DFT results

cubic In2La6O [Fm-3m] was studied in DFT-r2SCAN, where its electrons per atom (filled shells, In 5p) equals 2.2, its band centre from the Fermi level (filled shells, In 5p) equals -1.35 eV, its electrons per atom (filled shells, O 2p) equals 4.6 and its band centre from the Fermi level (filled shells, O 2p) equals -5.59 eV.
Within DFT-r2SCAN, monoclinic InBa2Ge [P2_1/m] is found to have an electrons per atom (filled shells, Ba 5p) of 6.0, a band centre from the valence band top (filled shells, Ba 5p) of -13.96 eV, an electrons per atom (filled shells, In 5s) of 1.5, a band centre from the valence band top (filled shells, In 5s) of -4.94 eV, an electrons per atom (filled shells, In 5p) of 2.6 and a band centre from the valence band top (filled shells, In 5p) of -1.49 eV.
monoclinic PtCa2Ge3 [Cm] was studied in DFT-r2SCAN, where its electrons per atom (filled shells, Pt 5d) equals 9.2, its band centre from the Fermi level (filled shells, Pt 5d) equals -3.66 eV, its electrons per atom (filled shells, Ge 4s) equals 1.6, its band centre from the Fermi level (filled shells, Ge 4s) equals -8.84 eV, its electrons per atom (filled shells, Ge 4p) equals 3.1 and its band centre from the Fermi level (filled shells, Ge 4p) equals -3.39 eV.
U3Si2 [P4/mbm] was studied in DFT-r2SCAN, where its electrons per atom (filled shells, U 6d) equals 2.8, its band centre from the Fermi level (filled shells, U 6d) equals -2.04 eV, its electrons per atom (filled shells, U 5f) equals 2.8, its band centre from the Fermi level (filled shells, U 5f) equals -0.66 eV, its electrons per atom (filled shells, Si 3p) equals 2.5 and its band centre from the Fermi level (filled shells, Si 3p) equals -2.53 eV.
orthorhombic MnTiSi2 [Pbam] was studied in DFT-r2SCAN, where its electrons per atom (filled shells, Ti 3d) equals 3.0, its band centre from the Fermi level (filled shells, Ti 3d) equals -2.15 eV, its electrons per atom (filled shells, Mn 3d) equals 6.1, its band centre from the Fermi level (filled shells, Mn 3d) equals -2.24 eV, its electrons per atom (filled shells, Si 3p) equals 2.9 and its band centre from the Fermi level (filled shells, Si 3p) equals -4.05 eV.
Within DFT-r2SCAN, triclinic Zn3Li10Ge4O16 [P1] is found to have an electrons per atom (filled shells, O 2p) of 5.2 and a band centre from the valence band top (filled shells, O 2p) of -1.90 eV.
Within r²SCAN+rVV10, triclinic C24H32Br6N4Pb [P-1] is found to have an electrons per atom (filled shells, Pb 6p) of 1.2, a band centre from the valence band top (filled shells, Pb 6p) of -2.35 eV, an electrons per atom (filled shells, C 2p) of 2.8, a band centre from the valence band top (filled shells, C 2p) of -5.20 eV, an electrons per atom (filled shells, Br 4p) of 5.6 and a band centre from the valence band top (filled shells, Br 4p) of -1.43 eV.
Within DFT-r2SCAN, Cu6AuSi [P-6m2] is found to have an electrons per atom (filled shells, Cu 3d) of 9.8, a band centre from the Fermi level (filled shells, Cu 3d) of -3.22 eV, an electrons per atom (filled shells, Au 5d) of 9.7, a band centre from the Fermi level (filled shells, Au 5d) of -5.38 eV, an electrons per atom (filled shells, Si 3p) of 3.4 and a band centre from the Fermi level (filled shells, Si 3p) of -4.30 eV.
monoclinic Al4Au7Y3 [C2/m] was studied in DFT-r2SCAN, where its electrons per atom (filled shells, Y 4d) equals 2.1, its band centre from the Fermi level (filled shells, Y 4d) equals -2.74 eV, its electrons per atom (filled shells, Au 5d) equals 9.6, its band centre from the Fermi level (filled shells, Au 5d) equals -5.29 eV, its electrons per atom (filled shells, Al 3p) equals 2.5 and its band centre from the Fermi level (filled shells, Al 3p) equals -3.35 eV.
Within r²SCAN+rVV10, monoclinic C12H12B2N4 [P2_1/c] is found to have an electrons per atom (filled shells, C 2p) of 2.8, a band centre from the valence band top (filled shells, C 2p) of -4.91 eV, an electrons per atom (filled shells, H 1s) of 0.6, a band centre from the valence band top (filled shells, H 1s) of -6.49 eV, an electrons per atom (filled shells, B 2p) of 1.8 and a band centre from the valence band top (filled shells, B 2p) of -3.81 eV.
monoclinic V5RbSe8 [C2/m] was studied in DFT-r2SCAN, where its electrons per atom (filled shells, Rb 4p) equals 6.0, its band centre from the Fermi level (filled shells, Rb 4p) equals -11.77 eV, its electrons per atom (filled shells, V 3d) equals 3.7, its band centre from the Fermi level (filled shells, V 3d) equals -2.07 eV, its electrons per atom (filled shells, Se 4p) equals 4.7 and its band centre from the Fermi level (filled shells, Se 4p) equals -3.37 eV.
Within r²SCAN+U, orthorhombic CrFe2O5 [Cmcm] is found to have an electrons per atom (filled shells, Fe 3d) of 5.6, a band centre from the valence band top (filled shells, Fe 3d) of -5.69 eV, an electrons per atom (filled shells, Cr 3d) of 3.9, a band centre from the valence band top (filled shells, Cr 3d) of -3.16 eV, an electrons per atom (filled shells, O 2p) of 5.1 and a band centre from the valence band top (filled shells, O 2p) of -3.20 eV.
Within DFT-r2SCAN, orthorhombic Cu2MgY6 [Immm] is found to have an electrons per atom (filled shells, Y 4d) of 2.1, a band centre from the Fermi level (filled shells, Y 4d) of -1.15 eV, an electrons per atom (filled shells, Cu 3d) of 9.7 and a band centre from the Fermi level (filled shells, Cu 3d) of -3.37 eV.
Within DFT-r2SCAN, Zr4CuAl [P4/mcc] is found to have an electrons per atom (filled shells, Zr 4d) of 3.1, a band centre from the Fermi level (filled shells, Zr 4d) of -1.21 eV, an electrons per atom (filled shells, Cu 3d) of 9.6, a band centre from the Fermi level (filled shells, Cu 3d) of -3.50 eV, an electrons per atom (filled shells, Al 3p) of 2.4 and a band centre from the Fermi level (filled shells, Al 3p) of -2.16 eV.
Within r²SCAN+U, cubic RhNiBa2O6 [Fm-3m] is found to have an electrons per atom (filled shells, Ba 5p) of 5.9, a band centre from the valence band top (filled shells, Ba 5p) of -10.27 eV, an electrons per atom (filled shells, Ni 3d) of 8.1, a band centre from the valence band top (filled shells, Ni 3d) of -3.28 eV, an electrons per atom (filled shells, Rh 4d) of 6.5 and a band centre from the valence band top (filled shells, Rh 4d) of -4.71 eV.
Within DFT-r2SCAN, orthorhombic In3Ir2TiHf2 [Amm2] is found to have an electrons per atom (filled shells, In 5s) of 1.1, a band centre from the Fermi level (filled shells, In 5s) of -6.47 eV, an electrons per atom (filled shells, In 5p) of 2.3 and a band centre from the Fermi level (filled shells, In 5p) of -3.48 eV.
Within DFT-r2SCAN, monoclinic Au5Si [Cm] is found to have an electrons per atom (filled shells, Au 5d) of 9.7, a band centre from the Fermi level (filled shells, Au 5d) of -4.66 eV, an electrons per atom (filled shells, Si 3p) of 3.0 and a band centre from the Fermi level (filled shells, Si 3p) of -4.94 eV.
monoclinic USr2Li3S6 [C2/m] was studied in DFT-r2SCAN, where its electrons per atom (filled shells, U 6d) equals 2.7, its electrons per atom (filled shells, U 5f) equals 2.8, its band centre from the valence band top (filled shells, U 5f) equals -0.86 eV, its electrons per atom (filled shells, S 3p) equals 5.0 and its band centre from the valence band top (filled shells, S 3p) equals -1.89 eV.
Within r²SCAN+rVV10, monoclinic YCsGeS3 [P2_1/m] is found to have an electrons per atom (filled shells, S 3p) of 4.8 and a band centre from the valence band top (filled shells, S 3p) of -2.39 eV.
Within DFT-r2SCAN, trigonal PtSbSe [P3m1] is found to have an electrons per atom (filled shells, Pt 5d) of 8.8, a band centre from the Fermi level (filled shells, Pt 5d) of -3.44 eV, an electrons per atom (filled shells, Sb 5s) of 1.8, a band centre from the Fermi level (filled shells, Sb 5s) of -9.07 eV, an electrons per atom (filled shells, Sb 5p) of 2.9 and a band centre from the Fermi level (filled shells, Sb 5p) of -3.26 eV.
monoclinic PaCsGeO5 [C2/c] was studied in DFT-r2SCAN, where its electrons per atom (filled shells, Ge 4s) equals 0.6, its band centre from the valence band top (filled shells, Ge 4s) equals -6.73 eV, its electrons per atom (filled shells, Ge 4p) equals 1.0, its band centre from the valence band top (filled shells, Ge 4p) equals -3.47 eV, its electrons per atom (filled shells, O 2p) equals 4.8 and its band centre from the valence band top (filled shells, O 2p) equals -1.80 eV.
Within DFT-r2SCAN, tetragonal ZnAuPtMn [I-4m2] is found to have an electrons per atom (filled shells, Zn 3d) of 10 and a band centre from the Fermi level (filled shells, Zn 3d) of -7.72 eV.
Within DFT-r2SCAN, tetragonal GaNi2Hf2Sb [I-42d] is found to have an electrons per atom (filled shells, Ga 4p) of 2.6, a band centre from the valence band top (filled shells, Ga 4p) of -2.06 eV, an electrons per atom (filled shells, Sb 5s) of 1.5, a band centre from the valence band top (filled shells, Sb 5s) of -10.36 eV, an electrons per atom (filled shells, Sb 5p) of 3.7 and a band centre from the valence band top (filled shells, Sb 5p) of -3.73 eV.
Within DFT-r2SCAN, Rb5NpO6 [C2/m] is found to have an electrons per atom (filled shells, O 2p) of 4.8 and a band centre from the valence band top (filled shells, O 2p) of -1.41 eV.